Simulation summary

When an interstitial C atom in diamond-cubic Ge in Fd-3m (net spin 0 μB at charge 0 and 1 μB at charge -1) is calculated with hybrid DFT (HSE06) (remark: the spin is unsure), the transition level ε(0/1−) measured from the VBM is 0.56 eV and the transition level ε(0/1−) measured down from the CBM is 0.23 eV.
We ran rev-vdW-DF2 on the reaction Co(CO)3(NO)* + O* → Co(CO)2(NO)* + CO2* on Co(0001) (remark: this method puts whole depositions too far uphill; a ligand is bound by another atom than usual) and found that its ΔEr (each adsorbed species calculated separately) is 1.10 eV.
We ran HISS on near-interfacial oxygen vacancy in the HfO2/Si(001) system (1.0 Å into the amorphous HfO2 from interface 2, the lower (001) face of Si against HfO2, at a site bonded to 1 Hf + 1 Si) (remark: one site in one model; the same calculation in HSE06 missed its lab check) and found that its (+1/0) charge transition level above the Si VBM is 0.25 eV.
We ran r²SCAN on r²SCAN+rVV10 geometries on a C atom (in C2H4O2; bonded to 3 H and C) of reacted acetic acid (turned into C3H7O2 (with CH3 from the slab, on Si)) on amorphous SiO2 with 4.1 Si-CH3 groups/nm² (coverage 0.69 per nm²) (remark: one small patch, and a learned potential made the glass; other products may be lower) and found that its Bader atomic charge q(C) in the electronic ground state is -0.01 e, its Q_Bader of C (final state, incl. core-hole charge) is -1.10 e and its Bader electrons gained by the adsorbate upon core-hole creation (overestimates the charge transfer) is 0.25.
We ran r²SCAN+rVV10 on the reaction Si-O + NH3 → Si-NH2 + H-O of one molecule with one Si-O bond in Si4O5N2 glass (at one 1.61 Å bond picked as typical, with the attacked Si bonded to 3 O and 1 N, and the leaving O to 2 Si at an angle of 131° to the bond) (remark: this method missed its lab check on reaction energies; a learned potential made the glass; the attacked bond doesn't fully break) and found that its Gibbs free energy of reaction at 25 °C with each gas at 1 bar is 2.25 eV, its Gibbs free energy of reaction at 400 °C with each gas at 1 bar is 2.87 eV and its Gibbs free energy of reaction at 900 °C with each gas at 1 bar is 3.66 eV.
We ran optB88-vdW//rev-vdW-DF2 on the elementary step Ta(CH3O)3(NH3)* → Ta(CH3O)3(NH2)* + H* on the N-terminated (10-11) surface of ε-phase TaN (remark: this method puts whole depositions too far uphill) and found that its ΔEr (each adsorbed species calculated separately) is -1.72 eV.
We ran PBEsol ΔSCF on r²SCAN+rVV10 geometries on a C atom (in C5H9N2, which has no bond to the surface; bonded to H and 2 N) of reacted 1,3-dimethylimidazol-2-ylidene (turned into C5H9N2 (with H from the slab, with no bond to the surface)) on (0001) surface of 4H-SiC with every top-layer Si atom terminated by a single OH (coverage 1.02 per nm²) (remark: an idealized termination; other products may be lower) and found that its C 1s core ionization energy (relative to the vacuum level of the surface with no adsorbate, calibrated using one experimental peak) is 292.52 eV and its C 1s binding energy shift relative to the substrate peak is 4.65 eV.
We ran DD-RSH-CAM on interstitial As in C in Fd-3m (remark: a lower state may be missing; a further charge may be stable; this method missed its lab check) and found that its most positive stable charge state is 1 e and its lowest thermodynamically stable charge state is 0.00 e.
When BHCl2/Mo(110) is calculated with rev-vdW-DF2 (remark: this method missed its lab check on binding energies), the harmonic-oscillator adsorption free energy at 10 Pa, 200 °C is -1.12 eV, the harmonic-oscillator adsorption free energy at 10 Pa, 300 °C is -0.86 eV and the harmonic-oscillator adsorption free energy at 10 Pa, 400 °C is -0.60 eV.
When an In atom (bonded to 5 O; 3.85 Å from the defect) at interstitial H (charge -1; as H on metal; nearest metals Ga at 1.6 Å, Ga at 2.0 Å, Ga at 2.8 Å, In at 3.2 Å and In at 3.2 Å) in amorphous oxide of In and Ga in the atomic ratio 1:1 is calculated with LAK on r²SCAN geometries (remark: such values missed their lab check, which had only other elements; a learned potential made the glass; usually not the lowest form at this charge), the indium-115 quadrupolar coupling C_Q is 329 MHz.
We ran RPBE ΔSCF on r²SCAN+rVV10 geometries on a C atom (in C2H6N; bonded to 3 H and N; one of 2 alike) of the adsorbed product of the step SiMe2(NMe2)2 → SiMe2(NMe2)* + NMe2* on pristine TiN(100) (coverage 0.86 per nm²) (remark: not checked against measurements; the product may have lower forms; the hole is probably overscreened in this small cell) and found that its ΔBE(C 1s) vs. C bonded to 3 H and N in Me2Si(NMe2)2(g) after adding Φ of the adsorbate-free surface is -2.24 eV.
We ran ωB97M-V//ωB97X-D3(BJ) on the gas-phase abstraction Ru(C2H5)Cp(CO)2 + NH2 → Ru(CH3CH)Cp(CO)2 + NH3 (remark: this method missed its lab check on transition metals' reaction enthalpies) and found that its ΔH_rxn at 298 K is -43.1 kJ/mol, its reaction Gibbs free energy (T = 100 °C, p = 1 bar) is -47.3 kJ/mol, its reaction Gibbs free energy (T = 200 °C, p = 1 bar) is -48.2 kJ/mol, its reaction Gibbs free energy (T = 300 °C, p = 1 bar) is -49.2 kJ/mol and its reaction Gibbs free energy (T = 400 °C, p = 1 bar) is -50.1 kJ/mol.
When a Ga atom (bonded to 4 O at 1.80 to 1.86 Å) in InGaZnO4 in the amorphous phase (defect-free, quenched sample 1) is calculated with HSE06 on r²SCAN geometries (remark: such values missed their lab check; a learned potential made the glass), the C_Q(⁷¹Ga) is 12.8 MHz.
We ran harmonic transition-state theory on optB88-vdW//rev-vdW-DF2 on SiClF* → SiCl* + F* on the Si-terminated TaSi2(10-12) surface (remark: the same calculation in rev-vdW-DF2 missed its lab check on barriers; the surface itself rearranges) and found that its 200 °C forward rate constant, log10(k/s⁻¹) is 8.3, its 300 °C forward rate constant, log10(k/s⁻¹) is 8.9, its 400 °C forward rate constant, log10(k/s⁻¹) is 9.4 and its log₁₀(k_−1/s⁻¹), reverse step, per site with θ = 1 for each reacting adsorbate, T = 300 °C is 7.4.
We ran r²SCAN+rVV10//rev-vdW-DF2 on the (210) surface of TiSi in Pnma (outer planes as cut: Si2/Si2/Ti2/Ti2 at depths of 0.0/1.6/1.8/2.3 Å, axes: 6.5 × 3.6 × 5.0 Å) (remark: not checked against measurements) and found that its work function φ is 5.2 eV.
We ran ωB97M-V/SMD//B3LYP-D4 on the first transition state in the aqueous cleavage of the Si-Si bond of SiH-Si under the dimer of a nine-atom cage cut from Si(100) and capped with H (a cluster model of silicon) by water (3 further explicit waters, in pure water, direct path with no adduct; at this point: Si-O forms, Si-Si breaks and 2 H transfers) and found that its Si-Si Wiberg bond order (bond to the leaving group) is 0.23, its IAO charge on the central Si atom is 0.60 e, its leaving Si atom charge (IAO) is -0.29 e and its bond order (Wiberg) of the nascent Si–O bond is 0.60.